First-principles data

Within r2SCAN with semicore states, an O atom (bonded to 3 In and 1 Ga at 2.08 to 2.17 Å) in non-crystalline In-Ga oxide of metal composition In:Ga = 2:1 (defect-free, quenched sample 6) (remark: such values missed their lab check; a learned potential made the glass) is found to have a quadrupole coupling C_Q of ¹⁷O of 0.66 MHz.
Within r2SCAN+rVV10, a shorted capacitor of tetragonal (P4mm) BaTiO3 (001) on SrO-ended SrRuO3(001) and under TiN(001) (17 cation planes thick, ending in TiO2, cubic perovskite SrRuO3 and rock-salt TiN strained to fit the film, abrupt single-domain model, polarized away from the top interface, reached by spontaneous reversal from the opposite polarity, planes counted from the interface that the polarization points away from) (remark: not checked against measurements; the top electrode is strained by up to 6.1%) is found to have an out-of-plane polar cation-anion offset in cation plane 1 of 0.15 Å, an out-of-plane polar cation-anion offset in cation plane 2 of 0.13 Å, an out-of-plane polar cation-anion offset in cation plane 3 of 0.15 Å, an out-of-plane polar cation-anion offset in cation plane 4 of 0.14 Å, an out-of-plane polar cation-anion offset in cation plane 5 of 0.15 Å and an out-of-plane polar cation-anion offset in cation plane 6 of 0.13 Å.
a vacancy on the Si site near the Al2O3-on-4H-SiC(0001) interface (4.0 Å into the 4H-SiC from interface 2, the C face, (000-1), of 4H-SiC against Al2O3, at a site bonded to 4 C, Fermi level at the VBM of 4H-SiC, against Si) was studied in r²SCAN (remark: one site in one model; the defect moves or rebonds away from this site; includes a wider rearrangement of the stack; involves a charge that breaks a bond of the interface's own; not checked against measurements), where its formation energy (charge 0) equals 6.47 eV.
Within LAK with a full core hole on r2SCAN geometries, an O atom (neighbours Zn at 2.01 Å (which has 4 O), Zn at 2.05 Å (4 O), Zn at 2.06 Å (4 O), In at 2.18 Å (5 O)) in non-crystalline In-Zn oxide of metal composition In:Zn = 1:3 (defect-free, quenched sample 5, 1 eV broadening, energy scale calibrated to ZnO's measured peak) (remark: not checked against measurements; a learned potential made the glass) is found to have a peak cross-section of the O K-edge absorption (1st of 3 peaks) of 1.13 Mb, a peak cross-section of the O K-edge absorption (2nd of 3 peaks) of 0.63 Mb and a peak cross-section of the O K-edge absorption (3rd of 3 peaks) of 0.45 Mb.
Within RPBE on r2SCAN geometries, lithium interstitial in amorphous Ru37Ta37N26 (relaxed from the largest voids, mean over sites) (remark: the same calculation in r2SCAN missed its lab check; a learned potential made the glass; single hops understate the barrier to diffusion) is found to have a barrier of the easiest single hop of 0.81 eV and a solution energy at the easiest hop's saddle (against bulk Li) of 0.70 eV.
The (Mg_C + Vac_C) complex in cubic diamond (carbon) (in its lowest form at each charge) was studied in HSE (remark: the spin is unsure), where its relaxation volume (charge -1, Fermi level at the valence band top) equals 6.2 Å³, its relaxation volume (charge -1, Fermi level at the conduction band bottom) equals 5.3 Å³, its slope of the formation energy with tensile biaxial strain in the (001) plane (charge -1, Fermi level at the valence band top, minimum over orientations) equals -402 meV/%, its slope of the formation energy with tensile biaxial strain in the (001) plane (charge -1, Fermi level at the valence band top, maximum over orientations) equals -277 meV/%, its slope of the formation energy with tensile strain under uniaxial stress along [110] (charge -1, Fermi level at the valence band top, minimum over orientations) equals -289 meV/% and its slope of the formation energy with tensile strain under uniaxial stress along [110] (charge -1, Fermi level at the valence band top, maximum over orientations) equals -96 meV/%.
Within HSE, the (Ge_Si + P_Si) complex in β-silicon nitride (net spin 1 μB at charge -2 and 0 μB at charge -3) (remark: it has rearranged away from the named sites; one charge is never the lowest (negative U); the pair isn't bound at some charges) is found to have a transition level above valence band (-2/-3) of 4.65 eV and a transition level below conduction band (-2/-3) of 1.12 eV.
Within r2SCAN molecular dynamics, one impact of a neutral 25 eV Kr atom on reconstructed amorphous SiO2 with F (incident along the normal, aimed at a point 0.1 Å from the highest Si atom, on a line that passes 0.89 Å from F 0.8 Å above the top and 0.10 Å from Si 0.4 Å below the top, slab at 0 K, depths below the host's highest atom, negative above it) (remark: the total energy wasn't well conserved; one trajectory, not a mean; a learned potential made the glass) is found to have a gain in potential energy (at 1.3 fs) of -0.01 eV, a gain in potential energy (at 9.8 fs) of 0.11 eV, a gain in potential energy (at 18.5 fs) of 1.38 eV, a gain in potential energy (at 27.7 fs) of 4.76 eV, a gain in potential energy (at 39.6 fs) of 5.55 eV and a gain in potential energy (at 50.5 fs) of 11.05 eV.
A Zn atom (neighbours O at 1.90, 2.00, 2.02 and 2.09 Å; nearest metal Zn at 2.80 Å; 4.15 Å from the defect) at an O vacancy holding two H (charge +1; as H2; the missing O was bonded to 2 Ga and 2 Zn; nearest metals Ga at 2.2 Å, Ga at 2.3 Å, Zn at 2.3 Å, Zn at 2.4 Å and Zn at 3.4 Å) in non-crystalline Ga-Zn oxide of metal composition Ga:Zn = 2:1 was studied in LAK on r2SCAN geometries (remark: not checked against measurements; a learned potential made the glass; the isotropic part lacks core polarization; this form is never the stable one in HSE06), where its isotropic ⁶⁷Zn hyperfine coupling equals 9.7 MHz, its principal ⁶⁷Zn hyperfine value (smallest in size) equals 9.3 MHz, its principal ⁶⁷Zn hyperfine value (middle in size) equals 9.4 MHz and its principal ⁶⁷Zn hyperfine value (largest in size) equals 10.3 MHz.
Within ωB97M-V/SMD//B3LYP-D4, the aqueous oxidation of the Ge-Sn bond of GeF3-SnH3 (a cluster model of GeSn) by H2O2 (3 further explicit waters, etchant at 1 mol/L, multistep oxidation) (remark: this method missed its lab check; no saddle was found, so a constrained structure stands in for it) is found to have an electronic energy of the first transition state relative to the separated reactants (Ge-O forms) of -22.4 kJ/mol.
A Hf atom (bonded to 6 O at 1.98 to 2.28 Å; 3.4 Å from the defect's centre; 3.6 Å into the amorphous HfO2 from the SiO2/HfO2 interface nearest the channel's lower face) at an O vacancy (charge +2; 4.8 Å into the amorphous HfO2 from the SiO2/HfO2 interface nearest the channel's upper face) in a stack of HfO2/SiO2/(110) Si heterostructure was studied in HSE06 ΔSCF (remark: atoms' shifts narrowly missed their lab check; one small model of the interface; includes a wider rearrangement of the stack; a final state kept from drawing electrons into an empty level; the frozen core made Hf's shifts 21% too large in test molecules), where its core-level Hf 4f binding-energy shift (relative to the mean line inside the amorphous HfO2 without the defect) equals 0.91 eV.
Within RPBE//rev-vdW-DF2, the reaction SiCl4* → SiCl3* + Cl* on Si-terminated NbSi2(10-12) precovered with 16.3 F per nm² (1.53 nm² cell) (remark: the surface itself rearranges; the layer rearranges into a lower form than its reference; the layer has a lower arrangement that the search missed; the barrier may be too high, as the path starts above the reactants' lowest state; counts from the reactant's rearranged layer; the top may be too high, as its layer is in a higher form than the reactant's; may include a further rebuilding of the surface; the reactant is unbound in this method, so this means little) is found to have an activation barrier from the adsorbed reactant of 4.55 eV.
Within r2SCAN+rVV10, the band of the O-H stretch of hydrogen-bonded OH bonded to two Al (mixed with the O-H stretch of weakly hydrogen-bonded OH bonded to two Al; one mode per cell) at the reacting site after the step O-H* + SiH2Cl2 → O-SiH2Cl* + HCl on hydroxylated (0001) surface of α-Al2O3 at a bridging OH coverage of 15.3 nm⁻² (1.4 nm² cell) (remark: such values missed their lab check in r2SCAN+rVV10; the product may have lower forms; rough for a hydrogen-bonded group) is found to have an anharmonic wavenumber (Morse estimate) of 3590 cm-1.
Within PBEsol ΔSCF on HSE06 geometries, an O atom (bonded to 3 Hf at 2.01 to 2.07 Å; 2.1 Å from the defect's centre; 3.0 Å into the amorphous HfO2 from the interface) at interstitial H (charge -1; 2.9 Å into the amorphous HfO2 from the interface) in a stack of non-crystalline HfO2 layer over a non-crystalline SiO2 underlayer (remark: atoms' shifts narrowly missed their lab check; one small model of the interface; includes a wider rearrangement of the stack) is found to have a core-level O 1s binding-energy shift (relative to the same atom without the defect) of -0.35 eV, an initial-state part of the O 1s shift (relative to the same atom without the defect) of -0.41 eV and a final-state (screening) part of the O 1s shift (relative to the same atom without the defect) of 0.06 eV.
Within rev-vdW-DF2//r2SCAN+rVV10, the etch step (*Si)3Si(OH) + HF(g) + HF(g) → (*Si)3SiF + HF(g) + H2O(g) (HF replacing OH, with a second HF as the proton's relay) on OH-functionalized silicon (111) with a single Si-OH bond at each outermost atom (1.15 nm² cell) (remark: r2SCAN+rVV10 missed its lab check on barriers; a higher saddle may lie on the way) is found to have an activation barrier (from the adsorbed state) of 1.00 eV, a transition-state energy (relative to the separated reactants) of -0.61 eV, a reverse barrier (from the adsorbed products) of 1.01 eV and an overall barrier (largest rise from any state to a later one, desorption included) of 1.34 eV.
Interstitial W in monoclinic HfO2 (P21/c) (net spin 0 μB at charge +4 and 1 μB at charge +3) was studied in HSE (remark: the spin is unsure; a lower electronic state was found; an unsure charge correction; such barriers missed their lab check, and real ones can be far lower), where its classical capture barrier from the configuration-coordinate curves (electron capture at charge +4) equals 1.68 eV and its Marcus capture barrier (electron capture at charge +4) equals 1.43 eV.
Within B3LYP-D4/C-PCM with no outer waters, aqueous-phase [Ce(C6H6O7)(H2O)5]2+ (square antiprismatic, singlet, ligand bound by 1 alcohol O and 2 carboxyl O, protonated at carboxyl O ×2; ligand, in any protonation state: citrate) is found to have a O-H bond length of the most positive H of 0.978 Å, a zero-point energy of 655.0 kJ/mol and a coordination number of Ce of 8.
Nb diffusing by the vacancy mechanism in ScAl (Pm-3m, no. 221) (on Sc's site, paired with a vacancy of Sc) was studied in optB86b-vdW on r2SCAN geometries (remark: not checked against measurements), where its solute-vacancy binding energy (positive if they attract) equals 0.16 eV.
Within RPBE//rev-vdW-DF2, the reaction Ni(dmap)2* → Ni(dmap)* + dmap* on Ni/Si-terminated NiSi(111) precovered with 3.9 CH3 per nm² (1.54 nm² cell, dmap: 1-dimethylamino-2-propoxide) (remark: a bond is so stretched that an adsorbate may be little more than its pieces; the barrier may be far too high, as the path may not begin at the reactant's lowest pose; the saddle has no imaginary mode on a rigid slab; the layer rearranges into a higher form than its reference, and a lower one may exist; DFT didn't follow the whole path) is found to have an activation barrier from the adsorbed reactant of 2.15 eV.
Within LAK on r2SCAN geometries, In2O3 in the Ia-3 structure with 2.08% substitution of O by Se (9.5×10²⁰ cm⁻³) (periodic array of neutral dopants, at the undoped r2SCAN lattice, no spin-orbit coupling) (remark: not checked against measurements) is found to have a shift on doping of the lowest level into which the valence band edge splits of -0.067 eV, a spectral weight of the lowest level into which the valence band edge splits of 24 %, a shift on doping of the second-lowest level into which the valence band edge splits of 0.003 eV and a spectral weight of the second-lowest level into which the valence band edge splits of 61 %.
An O atom (bonded to 4 Ga; 2.84 Å from the defect) at an O vacancy holding one H (charge +1; as H on metal; the missing O was bonded to 1 In and 2 Ga; nearest metals Ga at 1.9 Å, Ga at 1.9 Å, In at 2.4 Å, In at 3.4 Å and Ga at 3.5 Å) in non-crystalline In-Ga oxide of metal composition In:Ga = 1:1 was studied in HSE06 on r2SCAN geometries (remark: such values missed their lab check; a learned potential made the glass), where its quadrupole coupling C_Q of ¹⁷O equals 4.05 MHz.
The point defect Mg_Sb in BiSbTe3 (P2/m, no. 10) (an ordered alloy) was studied in HSE06 + a hydrogenic model with r2SCAN's band mass (remark: an unsure finite-size correction; spin-orbit coupling matters here, and is left out; this method missed its lab check), where its transition level above valence band (0/-1) equals 0.00 eV and its transition level below conduction band (0/-1) equals 0.63 eV.
Within TASK on r2SCAN geometries, 4H-SiC:Se (P63mc, [Se] = 3.0×10²¹ cm⁻³, 6.25% of C sites) (periodic array of neutral dopants, site beside 4 Si (hexagonal), at the undoped r2SCAN lattice, site symmetry 3m, no spin-orbit coupling) (remark: not checked against measurements; the structure may be peculiar to so small a cell; another form is close in energy, and other methods may prefer it) is found to have a shift of the valence band edge on doping (aligned at the host's cores) of 0.179 eV, a spectral weight kept by the valence band edge of 70 % and a share of the valence band edge on Se of 28 %.
Within PBEsol on rescaled r2SCAN geometries, a free-standing 0.77 nm diameter [001] nanowire of Pt2Si (I4/mmm) (18 atoms per repeat, as Pt12Si6) (remark: run without spin, though it may be magnetic) is found to have a density of states at the Fermi level of 0.779 states/(eV atom).